Simulation summary

Calculations on one H2 molecule in a-ZrO$_2$ (at one cell's bottleneck, in a ring of 4 Zr and 4 O atoms, centred 0.8 Å from the nearest atom of the undisturbed glass, closest contact H to O 1.92 Å) with rev-vdW-DF2 on r2SCAN+rVV10 geometries (remark: not checked against measurements; a learned potential made the glass; bonds of the glass change; for the intact gas, which may also react with the glass) yield a barrier to permeation (highest point of the easiest path through the glass, relative to the free gas) of 2.02 eV and a barrier to diffusion (highest point of the easiest path through the glass, relative to the lowest site) of 1.90 eV.

Calculations on one Ar atom in Si$_{44}$N$_{62}$H$_{26}$ model of a-SiN:H with 20% hydrogen content (at one cell's bottleneck, in a ring of 9 Si and 9 N atoms, centred 1.69 Å from the nearest atom of the undisturbed glass, closest contact Ar to H 2.23 Å) with rev-vdW-DF2 on r2SCAN+rVV10 geometries (remark: not checked against measurements; the glass is a bond-switching model) yield a barrier to permeation (highest point of the easiest path through the glass, relative to the free gas) of 1.77 eV and a barrier to diffusion (highest point of the easiest path through the glass, relative to the lowest site) of 2.07 eV.

Calculations on one CO molecule in porous organosilicate glass (SiCOH) with two methyl groups to three Si (modelled as Si27C18O45H54) with rev-vdW-DF2 on r2SCAN+rVV10 geometries (remark: not checked against measurements; the glass is a bond-switching model; in some cells what the saddle joins is unconfirmed, or a lower path may be missing, or the top is approximate, as no saddle converged, or the gas only turns or shifts at the saddle) yield a barrier to permeation (highest point of the easiest path through the glass, relative to the free gas, median over 5 cells) of -0.12 eV and a barrier to diffusion (highest point of the easiest path through the glass, relative to the lowest site, median over 5 cells) of 0.10 eV.

With r2SCAN on r2SCAN+rVV10 geometries, we obtain for one Ar atom in amorphous Si3N4 (at one cell's bottleneck, in a ring of 6 Si and 6 N atoms, centred 1.3 Å from the nearest atom of the undisturbed glass, closest contact Ar to Si 2.24 Å) (remark: not checked against measurements; a learned potential made the glass; bonds of the glass change; a lower path may be missing) a barrier to permeation (highest point of the easiest path through the glass, relative to the free gas) of 8.66 eV and a barrier to diffusion (highest point of the easiest path through the glass, relative to the lowest site) of 5.96 eV.

Calculations on one Ne atom in a-Si$_2$N$_2$O (at one cell's bottleneck, in a ring of 6 Si, 5 N and 1 O atoms, centred 1.92 Å from the nearest atom of the undisturbed glass, closest contact Ne to O 2.19 Å) with r2SCAN+rVV10 (remark: not checked against measurements; a learned potential made the glass) yield a barrier to permeation (highest point of the easiest path through the glass, relative to the free gas) of 1.36 eV, a barrier to diffusion (highest point of the easiest path through the glass, relative to the lowest site) of 1.56 eV and a zero-point correction to the barrier to permeation of 0.04 eV.

Calculations on one NH3 molecule in a-Si$_4$O$_5$N$_2$ (at one cell's bottleneck, centred 2.31 Å from the nearest atom of the undisturbed glass, closest contact H to O 1.96 Å) with r2SCAN+rVV10 (remark: not checked against measurements; a learned potential made the glass; one of the path's saddles is unconfirmed, so the barrier may be too low) yield a barrier to permeation (highest point of the easiest path through the glass, relative to the free gas) of 0.27 eV, a barrier to diffusion (highest point of the easiest path through the glass, relative to the lowest site) of 1.48 eV and a zero-point correction to the barrier to permeation of 0.11 eV.

Calculations on one HF molecule in a-SiO$_2$ (at one cell's bottleneck, in a ring of 10 Si and 10 O atoms, centred 2.34 Å from the nearest atom of the undisturbed glass, closest contact H to O 1.68 Å) with r2SCAN+rVV10 (remark: not checked against measurements; a learned potential made the glass) yield a barrier to permeation (highest point of the easiest path through the glass, relative to the free gas) of -0.03 eV, a barrier to diffusion (highest point of the easiest path through the glass, relative to the lowest site) of 0.46 eV and a zero-point correction to the barrier to permeation of 0.08 eV.

With r2SCAN on r2SCAN+rVV10 geometries, we obtain for one He atom in amorphous ZrSiO4 (at one cell's bottleneck, in a ring of 3 Zr, 4 Si and 7 O atoms, centred 1.59 Å from the nearest atom of the undisturbed glass, closest contact He to O 2.08 Å) (remark: the same calculation in r2SCAN+rVV10 missed its lab check on average over such films; a learned potential made the glass) a barrier to permeation (highest point of the easiest path through the glass, relative to the free gas) of 0.95 eV and a barrier to diffusion (highest point of the easiest path through the glass, relative to the lowest site) of 0.94 eV.